Calculated properties

Compound, Space group, Method, Shear modulus [GPa], Young's modulus [GPa]
Li₄Sr₃Ge₂N₆, No. 12, DFT (r2SCAN), 59, 146
Ta₂S, No. 129, r2SCAN+rVV10, 71, 174
ScZr2Co, Pnma, DFT (r2SCAN), 33, 90
Nb₃Te₄, No. 176, DFT (PBEsol), 43, 107
TiTaB₄, No. 191, DFT (r2SCAN), 251, 583
Y₁₆NiRu₁₅O₄₈, No. 2, DFT (r2SCAN), 68, 184
MnCo2Ga8, I4/mmm, DFT (r2SCAN), 58, 147
NdNiAl, No. 189, DFT (r2SCAN), 37, 98